formula & symmetry & case & theory & remark & result \\
\hline
reaction 3 Al(CH3CH(CH2)CH3)3(g) + 1/2 [Cu(Me-amd)]2(g) → CuAl2(s) + Al(CH3CH(CH2)CH3)2(Me-amd)(g) + 7 CH3C(CH2)CH3(g) + 7/2 H2(g) & - & Me-amd: N,N'-dimethylacetamidinate & ωB97M-V with measured sublimation enthalpies and rev-vdW-DF2's formation energy of the solid & this method missed its lab check & enthalpy change of the reaction at 298 K 2.32 eV \\
hexagonal NbN (niobium nitride) & P$\bar{6}$m2 & substitutional Y impurity at the Nb site, rich limits set by the pure elements or spontaneous vacancies, ignoring other compounds & PBEsol on r2SCAN geometries & not checked against measurements & solution energy of Y under Nb-rich conditions, relative to bulk Y 1.20 eV; solution energy of Y under N-rich conditions, relative to bulk Y -1.46 eV \\
MgO (magnesium oxide) & - & substitutional B impurity at the Mg site complexed with a vacant O site, charge +2, spin 1/2, about Cs symmetry, nucleus: O with 6 Mg at 2.05 to 2.12 Å, 2.1 Å from the atom with the most spin, mean of 2 alike & r2SCAN on HSE06 geometries & in a test radical the isotropic part was over 25% off the all-electron value & a$_{iso}$(¹⁷O) -21.7 MHz; ¹⁷O dipolar hyperfine coupling T (A∥ = a$_{iso}$ + 2T) -3.91 MHz \\
Zn at the Σ3 (112)[1-10] symmetric tilt grain boundary in fcc Ir & - & substituting for Ir, 1.38 solute atoms per nm² & PBEsol + Landauer transport & the same calculation in r2SCAN missed its lab check on pure metals' clean boundaries; may not be converged & segregation-induced change in GB specific resistance 0.102 fΩ m²; resistance-area product 0.665 fΩ m²; electron reflection coefficient R (mean) 57.2 %; area-normalized Landauer conductance 0.8606 ×10¹⁵ S/m² \\